Ru(acac)3 adsorbed on Ru(10-15) precovered with 1.2 acac per nm², 1.69 nm² cell, acac: acetylacetonate by r2SCAN+rVV10//rev-vdW-DF2 (remark: the same calculation in rev-vdW-DF2 missed its lab check on clean surfaces) => adsorption energy (negative values indicate binding) -5.46 eV, change in adsorption energy relative to the clean surface (positive = weaker binding) 0.97 eV
Ir(acac)(CO)2 adsorbed on Ir(211) precovered with 7.7 CO per nm², 1.82 nm² cell, acac: acetylacetonate by r2SCAN+rVV10//rev-vdW-DF2 (remark: the same calculation in rev-vdW-DF2 missed its lab check on clean surfaces; an adsorbed state may be short-lived; it may split as it lands) => adsorption energy (negative values indicate binding) -2.75 eV, change in adsorption energy relative to the clean surface (positive = weaker binding) 2.35 eV
Ni(PF3)4_ad on the NiSi(111) facet terminated by both Ni and Si and already bearing Cl adatoms at an areal density of 5.2 nm⁻², slab cell with a surface area of 1.54 nm² by rev-vdW-DF2 (remark: this method missed its lab check on clean surfaces; the search may have missed a lower arrangement of the layer) => adsorption energy (negative values indicate binding) -0.51 eV, change in adsorption energy relative to the clean surface (positive = weaker binding) 0.02 eV
SiCl4 adsorbed on Si-terminated C54-TiSi2(111) precovered with 3.3 (Cp) per nm², 1.82 nm² cell by RPBE//rev-vdW-DF2 (remark: the same calculation in rev-vdW-DF2 missed its lab check on clean surfaces) => adsorption energy (negative values indicate binding) 0.35 eV